Calculated properties

With r2SCAN meta-GGA, we obtain for KNaSiF6 (space group Pnma) (remark: has imaginary modes) a most imaginary phonon frequency of -53 cm-1, a highest phonon frequency of 826 cm-1 and a highest longitudinal phonon frequency at gamma of 826 cm-1. With r2SCAN meta-GGA, we obtain for monoclinic Ga2S2Se2Zn (space group C2, #5) a powder d of 20.5 pm/V, a largest d with pump and harmonic polarised alike of 28.7 pm/V and a Miller ratio of 0.154 pm/V. With r2SCAN with spin–orbit coupling, we obtain for p-type conduction in tetragonal AlNaSi (space group P4/nmm, #129) (remark: The undoped crystal's own electrons and holes change the coefficient by 10 μV/K or more up to 10²¹ per cm³ at 300 K, up to 10²¹ at 600 K and up to 10²¹ at 900 K, and the second set's often at heavier doping and lower temperature too. Those values hang on the overlap, and on giving electrons and holes the same relaxation time. r2SCAN can close a real gap. HSE06 gives these bands no gap) a highest power factor over relaxation time (300 K) of 14 ×10¹⁰ W/(m K² s), a highest power factor over relaxation time (600 K) of 30 ×10¹⁰ W/(m K² s) and a highest power factor over relaxation time (900 K) of 43 ×10¹⁰ W/(m K² s). With r2SCAN meta-GGA, we obtain for Mg6SeS5 (space group C2/m) a rms displacement along one axis at 298 K (Mg) of 0.096 Å, a rms displacement along one axis at 298 K (Se) of 0.079 Å and a rms displacement along one axis at 298 K (S) of 0.082 Å. Calculations on orthorhombic-I ZrO2 (space group Pbca) (at 300 K) with r2SCAN meta-GGA yield a median free path (heat carriers) of 26 nm, a median speed (heat carriers) of 3.6 km/s and a median lifetime (heat carriers) of 6.7 ps. With r2SCAN meta-GGA, we obtain for cubic GaNSc3 (space group Pm-3m, #221) a vibrational free energy (50 K) of 48 meV/atom, a vibrational free energy (100 K) of 47 meV/atom, a vibrational free energy (200 K) of 34 meV/atom, a vibrational free energy (298 K) of 13 meV/atom, a vibrational free energy (600 K) of -91 meV/atom and a vibrational free energy (1000 K) of -288 meV/atom. Calculations on hexagonal Ba2Bi2OZn2 (space group P63/mmc, #194) with r2SCAN+rVV10 (remark: without LO-TO splitting) yield a highest zone-center phonon frequency of 530 cm⁻¹. Calculations on p-type conduction in hexagonal BaH9Re (space group P63/mmc, #194) with r2SCAN with spin–orbit coupling yield a Seebeck coefficient at 900 K (doping 1e+18 per cm³) of 667 μV/K, a Seebeck coefficient at 900 K (doping 1e+19 per cm³) of 470 μV/K, a Seebeck coefficient at 900 K (doping 1e+20 per cm³) of 282 μV/K and a Seebeck coefficient at 900 K (doping 1e+21 per cm³) of 135 μV/K. With r2SCAN meta-GGA, we obtain for orthorhombic ordered Hf0.5Zr0.5O2 (space group Cmmm, #65) a strongest Raman line of 613 cm-1, a strongest Raman line percent of area of 46, a strongest Raman line efficiency of 210 ×10⁻⁹ per cm per sr, a total Raman efficiency of 460 ×10⁻⁹ per cm per sr and a mean electronic permittivity of 4.52. Calculations on p-type conduction in orthorhombic GeO4Sr2 (space group Fddd, #70) with r2SCAN with spin–orbit coupling yield a Seebeck coefficient at 900 K (doping 1e+18 per cm³) of 825 μV/K, a Seebeck coefficient at 900 K (doping 1e+19 per cm³) of 626 μV/K, a Seebeck coefficient at 900 K (doping 1e+20 per cm³) of 428 μV/K and a Seebeck coefficient at 900 K (doping 1e+21 per cm³) of 231 μV/K. With r2SCAN+rVV10, we obtain for laitakarite (Bi4Se3) a percent change of axes for 1 percent of volume (a) of 0.14 and a percent change of axes for 1 percent of volume (c) of 0.72. With r2SCAN with spin–orbit coupling, we obtain for electrons in MgZnS2 (space group Pmn21) a Seebeck coefficient at 900 K (doping 1e+18 per cm³) of -461 μV/K, a Seebeck coefficient at 900 K (doping 1e+19 per cm³) of -268 μV/K and a Seebeck coefficient at 900 K (doping 1e+20 per cm³) of -108 μV/K. Calculations on CB electrons in monoclinic O4SnTi (space group Cm, #8) with HSE06 with spin–orbit coupling yield a Seebeck coefficient at 900 K (doping 1e+18 per cm³) of -682 μV/K, a Seebeck coefficient at 900 K (doping 1e+19 per cm³) of -484 μV/K, a Seebeck coefficient at 900 K (doping 1e+20 per cm³) of -290 μV/K and a Seebeck coefficient at 900 K (doping 1e+21 per cm³) of -120 μV/K. With r2SCAN meta-GGA, we obtain for tetragonal CsGe4Li12Na3O16 (space group I4/m, #87) a strongest Raman line of 767 cm-1, a strongest Raman line percent of area of 39, a strongest Raman line efficiency of 75 ×10⁻⁹ per cm per sr, a total Raman efficiency of 190 ×10⁻⁹ per cm per sr and a mean electronic permittivity of 2.79. Calculations on CaTiSiO5 (space group C2/c) (at 300 K) with r2SCAN meta-GGA yield a frequency below which heat is carried in 100 nm grains (50%) of 147 cm-1 and a frequency below which heat is carried in 100 nm grains (90%) of 493 cm-1. Measurements on MoN (phase not stated) find a formation enthalpy of -17 kcal/mol. With r2SCAN meta-GGA, we obtain for hexagonal MoN (space group P63/mmc, #194) a formation energy of -0.5 eV per atom. Calculations on electrons in Zn5TeSe4 (space group R3m) with HSE06 with spin–orbit coupling yield a Seebeck coefficient at 300 K (doping 1e+18 per cm³) of -239 μV/K, a Seebeck coefficient at 300 K (doping 1e+19 per cm³) of -85 μV/K and a Seebeck coefficient at 300 K (doping 1e+20 per cm³) of -23 μV/K. Calculations on CB electrons in tetragonal Cd2CuGaSe4 (space group I-42m, #121) with r2SCAN with spin–orbit coupling (remark: The undoped crystal's own electrons and holes change the coefficient by 10 μV/K or more up to 10¹⁸ per cm³ at 900 K, and the second set's often at heavier doping and lower temperature too. Those values hang on the gap, and on giving electrons and holes the same relaxation time. r2SCAN usually makes a gap too narrow. HSE06 gives these bands a gap of 1.29 eV) yield a Seebeck coefficient at 300 K (doping 1e+18 per cm³) of -185 μV/K and a Seebeck coefficient at 300 K (doping 1e+19 per cm³) of -61 μV/K. With r2SCAN meta-GGA, we obtain for GdMoN3 (space group C2/c) (at 600 K) a lattice thermal conductivity (a) of 2.2 W/(m K), a lattice thermal conductivity (b) of 1.9 W/(m K) and a lattice thermal conductivity (c) of 3.4 W/(m K). Calculations on rhombohedral ordered Mg0.5Hg0.5Se (space group R3m, #160) with r2SCAN+rVV10 yield a highest phonon frequency of 310 cm-1, a highest longitudinal phonon frequency at gamma of 310 cm-1, a mean phonon frequency of 146 cm-1, a Debye temperature of the mean phonon frequency of 280 K, a widest phonon gap of 82 cm-1 and a zero point energy of 27.1 meV/atom. Calculations on triclinic Ca2Mn2O7 (space group P-1, #2) with r2SCAN+U and HSE06 yield a static dielectric constant of 13. Calculations on double perovskite NiO6Sr2Te (space group C2/m, #12) with r2SCAN+U and HSE06 yield a strongest infrared line of 648 cm-1, a strongest infrared line's intensity of 932 km/mol, a total infrared intensity of 6523 km/mol and a highest polar longitudinal frequency of 755 cm-1. With r2SCAN+rVV10, we obtain for monoclinic AgF2O (space group C2, #5) a spontaneous polarisation of 0.4 μC/cm², a switching barrier upper bound of 36.3 meV/atom, a polar well depth upper bound of 36.3 meV/atom and a non-polar reference's energy above the crystal of 36.3 meV/atom. Calculations on chalcopyrite CdP2Sn (space group I-42d, #122) with r2SCAN+rVV10 and r2SCAN yield an electron Frohlich coupling of 0.097, an electron polaron binding of 3.8 meV, an electron polaron mass of 0.076 m_e, a hole Frohlich coupling of 0.196, a hole polaron binding of 7.6 meV and a mean longitudinal polar phonon of 39 meV.